Computed values

| crystal | case | functional | remark | result |
|---|---|---|---|---|
| In-Ga-Zn oxide (amorphous, 4:1:1 metal atomic ratio) | O atom (neighbours Zn at 2.05 Å (which has 6 O), In at 2.11 Å (5 O), In at 2.15 Å (5 O), In at 2.25 Å (6 O)), sample 1, generated by quenching, no defect introduced | r2SCAN meta-GGA | not checked against measurements; a learned potential made the glass | initial-state O 1s binding energy relative to the average for oxygen in the defect-free film -0.28 eV |
| amorphous InGaZnO4 (cooled at 3 K/ps) | O atom (bonded to 1 Ga and 2 Zn; 3.39 Å from the defect) at interstitial H (charge +1; as a hydroxyl; nearest metals Ga at 2.3 Å, Zn at 2.4 Å, Zn at 2.5 Å, Ga at 2.6 Å and Zn at 3.2 Å) | r2SCAN meta-GGA | not checked against measurements; a learned potential made the glass; without the cell's charged background, about 0.2 eV higher per unit of positive charge; with the core hole its sign may differ | initial-state O 1s binding energy relative to the average for oxygen in the defect-free film -0.07 eV; initial-state contribution to the O 1s binding energy shift, referenced to the same atom with no defect present -0.01 eV |